compound & space group & system & theory & remark & net magnetization [Bohr magnetons per atom] \\
\hline
PtMnSe$_4$ & C2/m & atomically thin sheet, 2-layer-thick film & DFT-r2SCAN & not the ground state & 0.50 \\
Pd$_2$Co & Immm & (001) surface plane, 12.1 Å thin film & DFT-r2SCAN & - & 0.94 \\